Calculations on the aqueous reaction HF + Si(OH)3(OIn(OH)2(H2O)) → Si(OH)4 + InF(OH)2(H2O) (undissociated molecules at 1 mol/L in pure water, no explicit solvent) with ωB97M-V/SMD//B3LYP-D4 (remark: checked against only a few measurements; the continuum hydrates HF too weakly) yield a ΔG_rxn at 25 °C of -30.1 kJ/mol and an electronic energy change of the reaction of -13.4 kJ/mol.

Calculations on the reaction H3PO4 + Si(OH)3(OBF(OH)) → P(O)(OH)2(OBF(OH)) + Si(OH)4 in water (undissociated molecules at 1 mol/L in pure water, no explicit solvent) with ωB97M-V/C-PCM//B3LYP-D4 (remark: checked against only a few measurements) yield a ΔG_rxn at 25 °C of 10.1 kJ/mol.

Calculations on the aq. reaction producing SiF3(NH2) + Si(OH)4 from NH3 + Si(OH)3(OSiF3) (undissociated molecules at 1 mol/L in pure water, no explicit solvent) with PBE0-D3(BJ)/SMD//B3LYP-D4 (remark: checked against only a few measurements) yield a ΔG_rxn at 25 °C of 29.0 kJ/mol.

With DLPNO-CCSD(T)/CBS//B3LYP-D4 plus ωB97M-V/SMD solvation, we obtain for the aqueous reaction H2O + Si(OH)3(OIn(OH)2(H2O)) → Si(OH)4 + In(OH)3(H2O) (undissociated molecules at 1 mol/L in pure water, no explicit solvent) (remark: checked against only a few measurements) a ΔG_rxn at 25 °C of 13.0 kJ/mol.

With ωB97M-V/SMD//B3LYP-D4, we obtain for the aq. reaction producing CH4 + SiF2(OH)2 from SiF2(OH)(CH3) + H2O (undissociated molecules at 1 mol/L in pure water, no explicit solvent) (remark: checked against only a few measurements) a ΔG_rxn at 25 °C of -88.0 kJ/mol and an electronic energy change of the reaction of -77.3 kJ/mol.

With DLPNO-CCSD(T)/CBS//B3LYP-D4 plus ωB97M-V/SMD solvation, we obtain for the aq. reaction producing NH3 + GaCl(OH)2(H2O) from HCl + Ga(OH)2(NH2)(H2O) (undissociated molecules at 1 mol/L in pure water, no explicit solvent) (remark: checked against only a few measurements) a ΔG_rxn at 25 °C of -22.3 kJ/mol.

Calculations on the reaction HF + Sn(OH)2(CH3)(OSn(OH)3) → Sn(OH)3(CH3) + SnF(OH)3 in aqueous solution (undissociated molecules at 1 mol/L in pure water, no explicit solvent) with ωB97M-V/C-PCM//B3LYP-D4 (remark: checked against only a few measurements) yield a ΔG_rxn at 25 °C of -22.8 kJ/mol.

With PBE0-D3(BJ)/SMD//B3LYP-D4, we obtain for the reaction HF + Zr(OH)3(OHf(OH)3) → HfF(OH)3 + Zr(OH)4 in aqueous solution (undissociated molecules at 1 mol/L in pure water, no explicit solvent) (remark: checked against only a few measurements; the continuum hydrates HF too weakly) a ΔG_rxn at 25 °C of -48.1 kJ/mol.

With ωB97M-V/SMD//B3LYP-D4, we obtain for the aq. reaction producing PH3 + InFCl2(H2O) from HF + InCl2(PH2)(H2O) (undissociated molecules at 1 mol/L in pure water, no explicit solvent) (remark: checked against only a few measurements; the continuum hydrates HF too weakly) a ΔG_rxn at 25 °C of -4.7 kJ/mol and an electronic energy change of the reaction of 3.3 kJ/mol.

With PBE0-D3(BJ)/SMD//B3LYP-D4, we obtain for the aq. reaction producing GeH4 + Ge(OH)2(GeH3)(SiH3) from H2O + Ge(OH)(GeH3)2(SiH3) (undissociated molecules at 1 mol/L in pure water, no explicit solvent) (remark: checked against only a few measurements) a ΔG_rxn at 25 °C of 1.7 kJ/mol.

With PBE0-D3(BJ)/SMD//B3LYP-D4, we obtain for the aq. reaction producing NH3 + Si(OH)(NHSiH3)3 from Si(NH2)(NHSiH3)3 + H2O (undissociated molecules at 1 mol/L in pure water, no explicit solvent) (remark: checked against only a few measurements) a ΔG_rxn at 25 °C of -47.7 kJ/mol.

Calculations on the aqueous reaction H3PO4 + Sc(OH)2(OScF(OH)(H2O))(H2O) → ScF(OH)(OP(O)(OH)2)(H2O) + Sc(OH)3(H2O) (undissociated molecules at 1 mol/L in pure water, no explicit solvent) with PBE0-D3(BJ)/SMD//B3LYP-D4 (remark: checked against only a few measurements) yield a ΔG_rxn at 25 °C of -11.9 kJ/mol.